DFT results

Q: What does DFT-r2SCAN give for a substitutional Bi impurity at the Si site in Ca3SiO (Imma) (1 of 8 replaced) (remark: doubtful)?
A: The ΔE_sub is -0.79 eV.

Task: estimate the r²SCAN+SOC result for Ga substituting for Sn (8-fold site) in Sr2AgSn5 (I4mm) (1 in 20) (remark: doubtful: it includes the strain energy of another functional's geometry).
Answer: ΔE_sub 0.06 eV

Task: estimate the optPBE-vdW result for the (100) surface of Ga5NPAs3 (Imm2) (7.6 Å film).
Answer: ionization potential (IP) 4.96 eV

Task: estimate the DFT-PBEsol result for a substitutional Fe impurity at the Rh site in BaRh3B2 (barium rhodium boride) (P6/mmm) (1 of 18 replaced).
Answer: ΔE_sub 1.18 eV

Task: estimate the HSE12 result for a neutral Zn vacancy defect in Ti2Pt2NiCuZn2 (P-4m2) (supercell size: 32 atoms).
Answer: average DOS within approximately ±0.4 eV of the Fermi level 0.482 states/eV per atom

Q: What does DFT-r2SCAN give for the (11-20) surface of CsMgTlCl6 (P312) (9.9 Å film)?
A: The surface formation energy is 0.19 J m-2.

Q: What does HSEsol give for a sheet of AuCoF6 (gold cobalt fluoride)?
A: The ionization potential (IP) is 10.24 eV.

Task: estimate the DFT-r2SCAN result for a substitutional P impurity at the S site (site 5 of 8) in Mg3Zn5S8 (magnesium zinc sulfide) (P3m1) (1 of 24 replaced).
Answer: ΔE_sub 3.77 eV

Q: What does HISS give for a (010) slab of Fe2Zr3Si4 (iron zirconium silicide) (C2/m) (film thickness 7.8 Å)?
A: The average DOS within approximately ±0.2 eV of the Fermi level is 0.293 states/eV per atom, the electron spin polarization in an energy window around EF is -11.30 % and the highest spin magnetic moment among all atomic sites is 2.877 μ_B.

Q: What does DFT (LDA) give for a neutral Ga antisite on the As site (site 3 of 3) in GaAl5P3As3 (Pm) (24-atom supercell, referenced to the pure elements) (remark: doubtful: it includes the strain energy of another functional's geometry)?
A: The formation energy is 2.85 eV.

Q: What does DFT-HSE06 give for Ag9AuSn4 intermetallic (P1) (middle one of the dopant pairs)?
A: The average DOS within approximately ±0.4 eV of the Fermi level is 0.263 states/eV per atom.

Task: estimate the DFT-PBEsol result for a substitutional Mg impurity at the Nb site in hexagonal NbB2 (1 of 8 replaced).
Answer: unit-cell parameter a 3.085 Å, lattice parameter c 3.304 Å, average distance from the impurity site to the 12 nearest atoms 2.420 Å and ΔV_atom/V_atom -0.165 %